Simulation summary

At the EAM (force field) level, Ti2TaMo5 (P4/mmm) shows a bulk modulus of 209 GPa.
At the GW (G0W0 from r2SCAN) level, Ca4HgTe4S (Immm) shows a computed smallest direct gap of 1.723 eV.
According to HSE06+D3, SiSe2 (Ibam) (at 2 GPa) has a computed smallest direct gap of 2.895 eV and a median energy of the optical transitions of 7.280 eV.
At the HSE06 level, VPt4Si5 (P3m1) (+2.4% biaxial strain in the (0001) plane, other dimensions held) shows a computed band gap of 0.0 eV.
According to Stillinger-Weber (force field), Cd4HgTe2Se3 (Cm) (+1.5% biaxial strain in the (100) plane) has a volume of 31 Å³/atom.
According to PBEsol, SrHOCl (P3m1) has an energy relative to the C2/m structure of 22.61 meV/atom.
According to r2SCAN, KAg2AsO4 (I222) has a bulk modulus of 64 GPa.
According to B1WC, Ga2SeSTe (Cc) (+1.5% shear strain between [010] and [001]) has a computed band gap of 2.8 eV.